Computed values

formula, case, functional, remark, C_Q (e²qQ/h) of ¹⁷O [MHz]
amorphous InGaZnO4 (cooled at 270 K/ps), "O atom (bonded to 2 In and 1 Zn; 2.92 Å from the defect) at interstitial H (charge +1; as a hydroxyl; nearest metals In at 2.7 Å, Zn at 2.8 Å, In at 2.8 Å, In at 3.1 Å and In at 3.1 Å)", HSE06 on r²SCAN geometries, such values missed their lab check; a learned potential made the glass; includes a lasting rearrangement of the glass, -5.41